Within DFT-PBEsol, cubic Zr7Te in Fm-3m, No. 225 (remark: without LO-TO splitting) is found to have a highest optical phonon frequency at Γ of 209 cm-1.

Within SevenNet-0 (machine-learned potential), monoclinic MnAu3Al in P2_1/m, No. 11 (remark: without LO-TO splitting) is found to have a highest optical phonon frequency at Γ of 202 cm-1.